{"compound": "Ca1 O7 P2 Pd1", "space_group": "Imma, no. 74", "method": "r2SCAN's bands fitted to HSE06's (with spin-orbit coupling)", "band gap of the bands used, in HSE06 with spin-orbit coupling [eV]": 2.38}
{"compound": "niobium nickel selenide (Nb₂Ni₃Se₈)", "space_group": "Pbam, no. 55", "system": "temperature: 300, bands: hse06, carriers: electrons, doping: 19", "method": "r2SCAN's bands fitted to HSE06's (with spin-orbit coupling)", "band gap of the bands used, in HSE06 with spin-orbit coupling [eV]": 0.62}
{"compound": "calcite-type gallium orthoborate", "method": "r2SCAN's bands fitted to HSE06's (with spin-orbit coupling)", "band gap of the bands used, in HSE06 with spin-orbit coupling [eV]": 6.25}
{"compound": "TlUO2(HSeO3)(SeO3)", "space_group": "P21/c", "method": "r2SCAN's bands fitted to HSE06's (with spin-orbit coupling)", "band gap of the bands used, in HSE06 with spin-orbit coupling [eV]": 3.63}
{"compound": "lithium strontium orthosilicate", "space_group": "P3₁21, no. 152", "method": "r2SCAN's bands fitted to HSE06's (with spin-orbit coupling)", "band gap of the bands used, in HSE06 with spin-orbit coupling [eV]": 6.47}
{"compound": "Ge1 S4 Zn2", "space_group": "I-42m, no. 121", "method": "r2SCAN's bands fitted to HSE06's (with spin-orbit coupling)", "band gap of the bands used, in HSE06 with spin-orbit coupling [eV]": 3.59}
{"compound": "mercury cadmium zinc sulfide (Hg₂CdZnS₄)", "space_group": "I-42m, no. 121", "method": "r2SCAN's bands fitted to HSE06's (with spin-orbit coupling)", "band gap of the bands used, in HSE06 with spin-orbit coupling [eV]": 1.42}
{"compound": "rubidium telluride (Rb₂Te₃)", "space_group": "Pnma, no. 62", "system": "temperature: 600, bands: hse06, carriers: electrons, doping: 19", "method": "r2SCAN's bands fitted to HSE06's (with spin-orbit coupling)", "band gap of the bands used, in HSE06 with spin-orbit coupling [eV]": 1.35}
{"compound": "Se5 Te1", "space_group": "C2, no. 5", "method": "r2SCAN's bands fitted to HSE06's (with spin-orbit coupling)", "band gap of the bands used, in HSE06 with spin-orbit coupling [eV]": 1.28}
{"compound": "chalcopyrite zinc germanium diarsenide", "space_group": "I-42d, no. 122", "method": "r2SCAN's bands fitted to HSE06's (with spin-orbit coupling)", "band gap of the bands used, in HSE06 with spin-orbit coupling [eV]": 0.96}
{"compound": "ordered GaTe₀.₂₅Se₀.₇₅", "space_group": "P6₃mc, no. 186", "method": "r2SCAN's bands fitted to HSE06's (with spin-orbit coupling)", "band gap of the bands used, in HSE06 with spin-orbit coupling [eV]": 1.19}
{"compound": "K2ThS3", "space_group": "C2/m", "method": "r2SCAN's bands fitted to HSE06's (with spin-orbit coupling)", "band gap of the bands used, in HSE06 with spin-orbit coupling [eV]": 3.92}
{"compound": "magnesium carbodiimide", "space_group": "R-3m, no. 166", "method": "r2SCAN's bands fitted to HSE06's (with spin-orbit coupling)", "band gap of the bands used, in HSE06 with spin-orbit coupling [eV]": 5.05}
{"compound": "Cu2SiS3", "space_group": "Cmc21", "method": "r2SCAN's bands fitted to HSE06's (with spin-orbit coupling)", "band gap of the bands used, in HSE06 with spin-orbit coupling [eV]": 2.38}
{"compound": "Al2 Ge1 Te1", "space_group": "I-42d, no. 122", "method": "r2SCAN's bands fitted to HSE06's (with spin-orbit coupling)", "band gap of the bands used, in HSE06 with spin-orbit coupling [eV]": 1.48}
{"compound": "Cu1 Pd1 S3 Sb1", "space_group": "P2₁2₁2₁, no. 19", "method": "r2SCAN's bands fitted to HSE06's (with spin-orbit coupling)", "band gap of the bands used, in HSE06 with spin-orbit coupling [eV]": 1.21}